DFT results

Sc5P4Se (I4/m) | MS0 | mean density of states in a window of roughly ±0.4 eV centred on E_F 0.194 states/eV per atom
LiCu2Si (Fm-3m, No. 225), Cd_Cu center, 1 in 16 | DFT (r2SCAN) | mean density of states in a window of roughly ±0.4 eV centred on E_F 0.206 states/eV per atom